Computed values

L12 CrNi3 (space group Pm-3m), +2% uniaxial strain along [001] by MEAM (force field) (remark: without LO-TO splitting) → highest zone-center phonon frequency 276 cm⁻¹